RPBE on rescaled r²SCAN geometries run on hexagonal ruthenium metal (Ru) (space group P6₃/mmc), pair of substitutional Al and S atoms on the Ru sublattice, 96-site supercell, pair separation 3.63 Å, lattice-site separation 3.79 Å, 2 common host neighbors (remark: the same calculation in r2SCAN missed its lab check on indium's pairs in Cu and Ag; the interaction reaches far, so further shells and periodic images may matter) finished: Eb (positive if bound) = 0.020 eV